Calculated properties

Bi4Se3STe2 (Pm, monoclinic) by r²SCAN (remark: doubtful: it includes the strain energy of another functional's geometry) => energy of mixing ΔE_mix (reference states: Bi2Se2Te and Bi2S2Te, both in space group R-3m) 0.397 meV/atom